Computed values

- Al3Ir (P6_3/mmc), freestanding 1.93 nm thick membrane with (0001) surface orientation, made, conduction along [1-100] at 300 K, slab of 15 atomic layers cleaved to leave Al 1.32 Å above the underlying Al/Ir plane on each face: RPBE on rescaled r2SCAN geometries (remark: not checked against measurements) ballistic conductance per width (Fermi level shifted by -0.2 eV) 8.92 G₀/nm, ballistic conductance per width (Fermi level shifted by -0.1 eV) 8.41 G₀/nm, ballistic conductance per width (Fermi level shifted by +0.1 eV) 8.63 G₀/nm, ballistic conductance per width (Fermi level shifted by +0.2 eV) 8.32 G₀/nm